Simulation summary

We ran r²SCAN+rVV10 on a 5-atom Pd cluster on bare WC(0001), ending in W (lowest form found, unreacted with the surface) (remark: this method missed its lab check; a larger cell may hold a lower, longer shape) and found that its −E_form per atom of the adsorbed cluster, relative to isolated adatoms (positive = stable) is 0.14 eV, its energy to remove one atom from the cluster as an isolated adatom is 0.28 eV, its E_b = (E_slab + n E_atom − E_cluster/slab)/n is 5.01 eV and its splitting energy into 3-atom + 2-atom adsorbed clusters is 0.36 eV. When Mo_2 on α-cristobalite SiO2(101) with 4.9 F/nm² (lowest form found, unreacted with the surface) is calculated with r²SCAN+rVV10 (remark: this method missed its lab check; rests on an intact structure that is metastable against reacting with the surface), the −E_form per atom of the adsorbed cluster, relative to isolated adatoms (positive = stable) is 1.28 eV and the energy to remove one atom from the cluster as an isolated adatom is 2.55 eV. We ran HSE06+D3(BJ)//r²SCAN+rVV10 on a 2-atom Rh cluster on Si(111), with one CH3 on each top Si atom (lowest form found, unreacted with the surface) (remark: the same calculation in r2SCAN+rVV10 missed its lab check; may include a change of the surface itself; an atom lies within the surface; includes the cost of raising sunken adatoms to the surface; rests on an intact structure that is metastable against reacting with the surface; the program warned about an electronic state) and found that its −E_form per atom of the adsorbed cluster, relative to isolated adatoms (positive = stable) is -2.41 eV and its energy to remove one atom from the cluster as an isolated adatom is -4.81 eV. When a 6-atom Mo nucleus on F-covered α-Al2O3(0001) with an areal density of 15.3 bridging F atoms per nm² (lowest form found, unreacted with the surface) is calculated with HSE06+D3(BJ)//r²SCAN+rVV10 (remark: the same calculation in r2SCAN+rVV10 missed its lab check), the −E_form per atom of the adsorbed cluster, relative to isolated adatoms (positive = stable) is 2.16 eV, the E_b = (E_slab + n E_atom − E_cluster/slab)/n is 2.48 eV and the splitting energy into 4-atom + 2-atom adsorbed clusters is 4.26 eV. When Au_6 on clean distorted-cubic TaN(100) (lowest form found, unreacted with the surface) is calculated with PBEsol (remark: the same calculation in r2SCAN+rVV10 missed its lab check; the thin slab's layers came apart, and that gain counts as binding; a soft, vacancy-free slab, unlike the real crystal), the −E_form per atom of the adsorbed cluster, relative to isolated adatoms (positive = stable) is 0.34 eV, the E/atom above the bulk metal is 0.32 eV, the E_b = (E_slab + n E_atom − E_cluster/slab)/n is 3.41 eV and the splitting energy into 3-atom + 3-atom adsorbed clusters is 0.65 eV. We ran RPBE on Ti2 cluster on Ir(111) (lowest form found, unreacted with the surface) (remark: the same calculation in r2SCAN+rVV10 missed its lab check) and found that its −E_form per atom of the adsorbed cluster, relative to isolated adatoms (positive = stable) is -0.20 eV, its energy to remove one atom from the cluster as an isolated adatom is -0.41 eV, its E/atom above the bulk metal is -1.08 eV and its E_b = (E_slab + n E_atom − E_cluster/slab)/n is 5.89 eV. We ran r²SCAN+rVV10 on a 3-atom Co cluster on bare GaN(10-10) (lowest form found, unreacted with the surface) (remark: this method missed its lab check; a much lower form may have been missed) and found that its −E_form per atom of the adsorbed cluster, relative to isolated adatoms (positive = stable) is 0.56 eV, its energy to remove one atom from the cluster as an isolated adatom is 0.80 eV and its E_b = (E_slab + n E_atom − E_cluster/slab)/n is 3.36 eV. We ran r²SCAN+rVV10 on Ti2 cluster on Cu(100) (lowest form found, unreacted with the surface) (remark: this method missed its lab check) and found that its −E_form per atom of the adsorbed cluster, relative to isolated adatoms (positive = stable) is 0.32 eV, its energy to remove one atom from the cluster as an isolated adatom is 0.63 eV, its E/atom above the bulk metal is 1.11 eV and its E_b = (E_slab + n E_atom − E_cluster/slab)/n is 3.76 eV.